{"formula": "ZnO:Cd (25 cat%), layered hexagonal structure with the layers fixed flat", "case": "wz (0001) in-plane lattice, ε∥ = -3%, 1 SQS, Zn36Cd12O48", "xc": "LDA", "remark": "not checked against measurements", "unit-cell dimension a [angstrom]": 3.180, "lattice constant c [angstrom]": 5.641}
{"formula": "zinc blende AlN co-doped with 8.33% Sr and 8.33% Ti on the cation sites", "case": "fully relaxed Al40Sr4Ti4N48 supercell, one special quasi-random structure", "xc": "PBEsol", "remark": "not checked against measurements", "unit-cell dimension a [angstrom]": 4.480}
{"formula": "ZnO in the flat-layer P6_3/mmc-type hexagonal structure (planarity imposed), cation sites 8.33% occupied by Y and 4.17% vacant for charge neutrality", "case": "fully relaxed Zn42Y4O48 supercell, one special quasi-random structure", "xc": "r²SCAN", "remark": "not checked against measurements", "unit-cell dimension a [angstrom]": 3.457, "lattice constant c [angstrom]": 4.497}
{"formula": "zincblende Al0.75Sc0.25N containing substitutional Si (8.33 at.%, cation basis) and C (8.33 at.%, anion basis)", "case": "fully relaxed Al32Sc12Si4C4N44 supercell, one special quasi-random structure", "xc": "r²SCAN", "remark": "not checked against measurements", "unit-cell dimension a [angstrom]": 4.495}
{"formula": "GaN with dual cation substitution by Sr (4.17%) and Sn (4.17%) in the layered-hexagonal (h-BN-type) phase, layers held planar", "case": "fully relaxed Ga44Sr2Sn2N48 supercell, one special quasi-random structure", "xc": "LDA", "remark": "not checked against measurements", "unit-cell dimension a [angstrom]": 3.333, "lattice constant c [angstrom]": 4.694}
{"formula": "NaCl-type AlN with 8.33% Zn and 8.33% Sn substitution on the cation sublattice", "case": "fully relaxed Al40Zn4Sn4N48 supercell, one special quasi-random structure", "xc": "r2SCAN+rVV10", "remark": "not checked against measurements", "unit-cell dimension a [angstrom]": 4.116}
{"formula": "Hf0.75Zr0.25O2 (polar orthorhombic Pca2₁) doped with Gd on 12.5% of the cation sublattice and charge-balanced by vacancies on 3.12% of O sites", "case": "fully relaxed Hf21Zr7Gd4O62 supercell, one special quasi-random structure", "xc": "PBEsol", "remark": "not checked against measurements", "unit-cell dimension a [angstrom]": 5.255, "lattice parameter b [angstrom]": 5.071, "lattice constant c [angstrom]": 5.120}
{"formula": "16-formula-unit rock-salt MgO supercell with 1 Hf_Mg and 1 V_Mg", "case": "most stable configuration found, fully relaxed, I4/mmm symmetry, pseudocubic a ≤ b ≤ c", "xc": "LDA", "remark": "not checked against measurements", "length of lattice vector a [angstrom]": 4.186, "b [angstrom]": 4.186, "lattice parameter c [angstrom]": 4.223, "V_cell/Z [Å3]": 18.50}